First-principles data

We ran DFT-r2SCAN on the C16 Zr2Ni(101) surface (8.2 Å film) and found that its E_vac − EF is 3.5 eV. When a 2D form of alpha-mercury diiodide [P4_2/nmc] (3 layers) is calculated with PBE+D3(BJ), the VBM depth below vacuum is 6.0 eV. When the (110) surface of Nb [Im-3m] (9.4 Å film) is calculated with DFT-PBEsol (remark: doubtful: it includes the strain energy of another functional's geometry), the surface formation energy is 2.3 J/m². As measured, Nb (Im-3m) has a mean surface energy of 2.1 J/m² (high temperature, printed temperature unit doubtful). When Sb_Te (site 4 of 4) in Mo4 S1 Se3 Te4 [P3m1] (1 in 12) is calculated with DFT (LDA) (remark: doubtful: it includes the strain energy of another functional's geometry), the substitution energy E_sub is 1.0 eV. When Ag substituting for Ni in Co3NiSi8 [Pm-3m] (1 in 4) is calculated with PET-OMat-S (machine-learned potential), the substitution energy E_sub is 2.8 eV. We ran PBE+D3 on neutral H_i in Se5 Te1 [P1] (36-atom cell, Te-rich) (remark: doubtful: it includes the strain energy of another functional's geometry) and found that its defect formation enthalpy ΔHf is 1.0 eV. When W substituting for Mo in NbMoN2 [P-6m2] (1 in 9) is calculated with DFT-PBEsol, the mean density of states in a window of roughly ±0.4 eV centred on EF is 0.537 states/eV per atom. When a neutral Mo vacancy in TiMoS2Se2 [P3m1] (24-atom cell, from the pure elements) is calculated with PBE+D2 (remark: doubtful: it includes the strain energy of another functional's geometry), the defect formation enthalpy ΔHf is 5.5 eV. When C4 Hf7 N4 Ti1 [Pmm2] is calculated with DFT-PBEsol, the mean density of states in a window of roughly ±0.4 eV centred on EF is 0.192 states/eV per atom. We ran r²SCAN+D3(BJ) on the (101) surface of ZrO2 [P42/nmc] (8.8 Å film) and found that its VBM depth below vacuum is 7.1 eV. We ran PET-MAD-S 1.6 (machine-learned potential) on Ge1 La2 Li2 Si2 [Cmc2_1] and found that its transverse sound velocity vt of the polycrystalline aggregate is 2.926 km s⁻¹ and its θD^el is 347.6 K. We ran DFT-PBE on the (001) surface of RbLiF2 [C2/c] (3.9 Å film) and found that its electron affinity (EA) is 1.0 eV. We ran DFT-PBE on a thin film exposing the (100) face of Al2 As3 Ga1 (about 10 Å thick ({110} on the underlying cubic axes)) and found that its VBM depth below vacuum is 5.2 eV. We ran DFT-PBEsol on the K1 La1 O6 Ti2(100) surface [I-42m] (5.5 Å film) and found that its electron affinity (EA) is 2.0 eV. When I_Te (site 1 of 4) in Bi1 Sb3 Se2 Te4 [Cm] (1 in 12) is calculated with PBE+D3(BJ) (remark: doubtful), the substitution energy E_sub is -0.2 eV. We ran DFT-r2SCAN on Pd2Pt2SiGe3 [I4mm] and found that its formation energy per atom is -0.4 eV atom⁻¹. When Nb2 S3 Se4 Te1 W2 [Cm] is calculated with DFT (LDA), the mean density of states in a window of roughly ±0.4 eV centred on EF is 0.518 states/eV per atom and the formation energy referenced to the Cm phases of W4S3Se4Te and Nb4S3Se4Te is 0.826 meV atom⁻¹. We ran DFT-r2SCAN on the C1 Hf4 N3(11-20) surface [R-3m] (6.4 Å film) and found that its E_vac − EF is 3.4 eV. When neutral Cd_Mn in Cd1 Mn1 Se2 [C2/m] (32-atom cell) is calculated with DFT-PBE, the net μ_spin per cell is 5 Bohr magnetons and the largest local magnetic moment (spin contribution) is 4.602 Bohr magnetons. We ran PBE+D3 on Al_Ge in rutile germanium oxide [P4_2/mnm] (1 in 8) (remark: doubtful: it includes the strain energy of another functional's geometry) and found that its substitution energy E_sub is -2.2 eV. When the Co1 Ge2 Ru1 V2(100) surface [Pmn2_1] (7.6 Å film) is calculated with DFT-PBEsol, the E_vac − EF is 4.7 eV. When the Ag3 Zn1(111) surface [Pm-3m] (4.6 Å film) is calculated with PET-MAD-S 1.6 (machine-learned potential), the surface formation energy is 0.8 J/m². We ran PET-OMat-S (machine-learned potential) on Fe3 Ni5 [P2/m] and found that its bulk modulus B0 is 250 GPa. When a 2D form of Mo2 S2 Se1 Te1 is calculated with DFT-PBE, the alloy formation energy referenced to the corresponding Mo2S3Te and Mo2Se3Te sheets is -4.501 meV atom⁻¹. We ran rVV10 on a 2D form of Al2 In1 P3 [P3m1] (2 layers) and found that its mean NN distance is 2.558 Å, its vertical height h between the lowest and highest atoms is 20.23 Å and its mean interlayer spacing ⟨d⟩ is 11.17 Å. We ran DFT-r2SCAN on the (10-10) surface of HfZrN2 [R-3m] (5.5 Å film) and found that its mean density of states in a window of roughly ±0.2 eV centred on EF is 0.360 states/eV per atom. We ran DFT-r2SCAN on the Ca2 P1(10-11) surface [R-3m] (14.2 Å film) and found that its E_vac − EF is 2.5 eV. When a sheet of HfPt2SSe5 [Cm] (2 layers) is calculated with PBE+D3(BJ), the mean NN distance is 2.514 Å. When Ga substituting for Si (site 2 of 2) in Ge3Si3N8 [C2] (1 in 6) is calculated with DFT (LDA), the net μ_spin per cell is 0.953 Bohr magnetons and the largest local magnetic moment (spin contribution) is 0.068 Bohr magnetons. When the (010) surface of Ga3AlPAs3 [Cm] (4.0 Å film) is calculated with DFT-PBEsol, the surface formation energy is 0.6 J/m². When the chalcopyrite silver indium disulfide(110) surface [I-42d] (4.1 Å film) is calculated with PBEsol+D3, the electron affinity (EA) is 3.9 eV. We ran DFT-PBE on the Cd1 Mg1 O3 Zn1(11-20) surface [P3m1] (4.7 Å film) and found that its surface formation energy is 1.2 J/m².